Computed values

Within MACE-MPA-0 (machine-learned potential), Ir_Hf in cubic hafnium(IV) nitride (on 1 of 12 sublattice sites) is found to have a substitution energy of 6.63 eV.
Within EAM (force field), PtPd5 (space group C2/m) is found to have a bulk modulus of 208 GPa.
Within r2SCAN, a (1 1 0)-oriented tetragonal Nb3W2Mo surface (space group P4mm) (6.8 Å thick film) is found to have a work function of 4.64 eV.
Within r2SCAN, orthorhombic BaRh2Cd (space group Pmmn) is found to have a volume of 25.5 Å³ per atom.
Within rev-vdW-DF2, Bi substituting for Sn in 2H-SnS2 (space group P-3m1) (1 in 9) is found to have a substitution energy of 1.26 eV.
A film with its surfaces parallel to the (100) planes of Co3Ga (around 7 angstroms thick, outermost gallium swapped out for tin) was studied in v2-sregTM, where its work function equals 4.57 eV.
Bi_Mn (site 1 of 2) in orthorhombic Cs2Mn3Se4 (space group Ibam) (on 1 of 12 sublattice sites) was studied in r2SCAN+rVV10 (remark: not the ground state), where its net spin moment of the cell equals 54 μB and its largest spin moment on one atom equals 4.530 μB.
O_i^{0} in trigonal CsMnO6At (space group P312) (27-atom supercell) was studied in r2SCAN, where its largest shift of a host atom equals 0.062 Å.